First-principles data

r²SCAN run on AuSn₃ (space group #121) finished: spectral width of the indefinite-permittivity range = 0.00 eV, avg. Im ε_inter for λ from 800 to 2500 nm = 101
r²SCAN run on CaAg3In2 (space group P63/mmc) finished: spectral width of the indefinite-permittivity range = 0.00 eV, avg. Im ε_inter for λ from 800 to 2500 nm = 33
r²SCAN run on ThCr2Si2-type KNi₂Se₂ finished: spectral width of the indefinite-permittivity range = 0.25 eV, avg. Im ε_inter for λ from 800 to 2500 nm = 7.3
r²SCAN run on BaCa2LaCu (space group P4/mmm) finished: spectral width of the indefinite-permittivity range = 0.00 eV, avg. Im ε_inter for λ from 800 to 2500 nm = 29
r²SCAN run on Pd₈Bi₄Se (space group #25) finished: spectral width of the indefinite-permittivity range = 0.00 eV, avg. Im ε_inter for λ from 800 to 2500 nm = 54
r²SCAN run on Ca₂NiAu₃Ga₄ (space group #115) finished: spectral width of the indefinite-permittivity range = 0.00 eV, avg. Im ε_inter for λ from 800 to 2500 nm = 43
r²SCAN run on CaAuZn₄ (space group #63) finished: spectral width of the indefinite-permittivity range = 0.00 eV, avg. Im ε_inter for λ from 800 to 2500 nm = 55
r²SCAN run on BaNi₂In₅ (space group #71) finished: spectral width of the indefinite-permittivity range = 0.00 eV, avg. Im ε_inter for λ from 800 to 2500 nm = 40
r²SCAN run on Ca₃Ni₂Sn₇ (space group #65) finished: spectral width of the indefinite-permittivity range = 0.00 eV, avg. Im ε_inter for λ from 800 to 2500 nm = 34
r²SCAN run on LaCu9Zn3 (space group C2/m) finished: spectral width of the indefinite-permittivity range = 0.00 eV, avg. Im ε_inter for λ from 800 to 2500 nm = 56
r²SCAN run on Nb₈Al (space group #69) finished: spectral width of the indefinite-permittivity range = 0.00 eV, avg. Im ε_inter for λ from 800 to 2500 nm = 84
r²SCAN run on NiPd4Ag2 (space group Cmmm) finished: spectral width of the indefinite-permittivity range = 0.00 eV, avg. Im ε_inter for λ from 800 to 2500 nm = 38
r²SCAN run on Nb₂Rh₃Zn (space group #123) finished: spectral width of the indefinite-permittivity range = 0.00 eV, avg. Im ε_inter for λ from 800 to 2500 nm = 31
r²SCAN run on Y₂NiCu (space group #38) finished: spectral width of the indefinite-permittivity range = 0.00 eV, avg. Im ε_inter for λ from 800 to 2500 nm = 39
r²SCAN run on Nb2B3 (space group Cmcm) finished: spectral width of the indefinite-permittivity range = 0.00 eV, avg. Im ε_inter for λ from 800 to 2500 nm = 46
r²SCAN run on Ca₃Pt₂Ag (space group #123) finished: spectral width of the indefinite-permittivity range = 0.00 eV, avg. Im ε_inter for λ from 800 to 2500 nm = 26
r²SCAN run on Ca2Pd2ZnGa (space group Ibam) finished: spectral width of the indefinite-permittivity range = 0.00 eV, avg. Im ε_inter for λ from 800 to 2500 nm = 38
r²SCAN run on Ta2RhPd (space group I4/mmm) finished: spectral width of the indefinite-permittivity range = 0.00 eV, avg. Im ε_inter for λ from 800 to 2500 nm = 28
r²SCAN run on Sc₅Rh₆Ga (space group #71) finished: spectral width of the indefinite-permittivity range = 0.00 eV, avg. Im ε_inter for λ from 800 to 2500 nm = 48
r²SCAN run on LaPt₄CuGa₂ (space group #166) finished: spectral width of the indefinite-permittivity range = 0.00 eV, avg. Im ε_inter for λ from 800 to 2500 nm = 40
r²SCAN run on Sr2Ag5Al3 (space group Ibam) finished: spectral width of the indefinite-permittivity range = 0.00 eV, avg. Im ε_inter for λ from 800 to 2500 nm = 48
r²SCAN run on La₂NiIn₈ (space group #123) finished: spectral width of the indefinite-permittivity range = 0.00 eV, avg. Im ε_inter for λ from 800 to 2500 nm = 44
r²SCAN run on Fe6NiIr (space group P4/mmm) finished: spectral width of the indefinite-permittivity range = 0.00 eV, avg. Im ε_inter for λ from 800 to 2500 nm = 51
r²SCAN run on CaY₂Pt₂ (space group #127) finished: spectral width of the indefinite-permittivity range = 0.00 eV, avg. Im ε_inter for λ from 800 to 2500 nm = 37
r²SCAN run on Mg₄AgGa (space group #12) finished: spectral width of the indefinite-permittivity range = 0.00 eV, avg. Im ε_inter for λ from 800 to 2500 nm = 50
r²SCAN run on Zn₅Al (space group #12) finished: spectral width of the indefinite-permittivity range = 0.00 eV, avg. Im ε_inter for λ from 800 to 2500 nm = 49
r²SCAN+rVV10 run on PdRh₂Te₆ (space group #162) finished: spectral width of the indefinite-permittivity range = 0.00 eV, avg. Im ε_inter for λ from 800 to 2500 nm = 30
r²SCAN run on Hf₄AuGeN₂ (space group #187) finished: spectral width of the indefinite-permittivity range = 0.00 eV, avg. Im ε_inter for λ from 800 to 2500 nm = 46
r²SCAN run on Ta₈Mn (space group #139) finished: spectral width of the indefinite-permittivity range = 0.00 eV, avg. Im ε_inter for λ from 800 to 2500 nm = 38
r²SCAN run on Sr₂Ag₃Sn₄Ge (space group #115) finished: spectral width of the indefinite-permittivity range = 0.00 eV, avg. Im ε_inter for λ from 800 to 2500 nm = 30
r²SCAN run on Sc6CrGa2 (space group P-62m) finished: spectral width of the indefinite-permittivity range = 0.00 eV, avg. Im ε_inter for λ from 800 to 2500 nm = 27
r²SCAN run on Ca₂Ag₄InAl₃ (space group #115) finished: spectral width of the indefinite-permittivity range = 0.00 eV, avg. Im ε_inter for λ from 800 to 2500 nm = 33